{"compound": "CaTiV(PO₄)₃", "space_group": "Cc", "method": "r²SCAN+U", "3d orbital population per Ti atom (occupied states)": 1.9, "occupied Ti 3d band centre relative to the VBM [eV]": -5.79, "3d orbital population per V atom (occupied states)": 3.0, "occupied V 3d band centre relative to the VBM [eV]": -2.44, "3p orbital population per P atom (occupied states)": 1.0, "occupied P 3p band centre relative to the VBM [eV]": -6.96}
{"compound": "intermetallic Ti₅Zn₄Al", "space_group": "P4/mmm", "method": "r²SCAN", "remark": "metallic, and in good metals electrons carry most of the heat", "K/G": 1.64, "longitudinal acoustic velocity [km s⁻¹]": 6.11, "speed of sound (transverse waves) [km s⁻¹]": 3.54, "average elastic wave velocity vm [km s⁻¹]": 3.93, "TD [K]": 469, "κL,min [W m-1 K-1]": 1.2}
{"compound": "BaSrYNbO6", "space_group": "P222", "method": "r²SCAN", "avg. Bader vol. (Ba) [Å^3]": 22.5, "avg. Bader vol. (Sr) [Å^3]": 17.2, "avg. Bader vol. (Y) [Å^3]": 11.9, "avg. Bader vol. (Nb) [Å^3]": 8.8, "avg. Bader vol. (O) [Å^3]": 14.4}
{"compound": "intermetallic Y₃AgGa₃", "space_group": "C2/m", "method": "r²SCAN", "11 component of the elastic stiffness tensor in Voigt notation [GPa]": 130, "12 component of the elastic stiffness tensor in Voigt notation [GPa]": 55.0, "13 component of the elastic stiffness tensor in Voigt notation [GPa]": 44.5, "22 component of the elastic stiffness tensor in Voigt notation [GPa]": 133, "23 component of the elastic stiffness tensor in Voigt notation [GPa]": 48.3, "33 component of the elastic stiffness tensor in Voigt notation [GPa]": 129}
{"compound": "Mo₂RuB₂ (molybdenum ruthenium boride)", "space_group": "Pnnm", "method": "r²SCAN", "density of states at the Fermi level [per eV per atom]": 0.64}
{"compound": "intermetallic Fe₅Co₃", "space_group": "Cmmm", "method": "r²SCAN", "11 component of the elastic stiffness tensor in Voigt notation [GPa]": 317, "12 component of the elastic stiffness tensor in Voigt notation [GPa]": 145, "13 component of the elastic stiffness tensor in Voigt notation [GPa]": 144, "22 component of the elastic stiffness tensor in Voigt notation [GPa]": 382, "23 component of the elastic stiffness tensor in Voigt notation [GPa]": 82.5, "33 component of the elastic stiffness tensor in Voigt notation [GPa]": 387}
{"compound": "intermetallic CaNi₅Zn₇", "space_group": "Imm2", "method": "r²SCAN", "plasma energy [eV]": 4.37, "root-mean-square Fermi velocity [×10⁵ m/s]": 5.11, "bulk resistivity × electron mean free path [×10⁻¹⁶ Ω m²]": 14.1, "smallest intraband plasma frequency [eV]": 2.91, "maximum Drude plasma frequency [eV]": 5.55, "figure of merit ρλ along the optimal transport axis [×10⁻¹⁶ Ω m²]": 9.16}
{"compound": "RbLi2PuCl6", "space_group": "R-3", "method": "r²SCAN+U", "magnitude of the Pu spin magnetic moment with spin-orbit coupling [μB]": 4.56, "net spin moment μS from a spin-orbit calculation [μB per formula unit]": 4.86}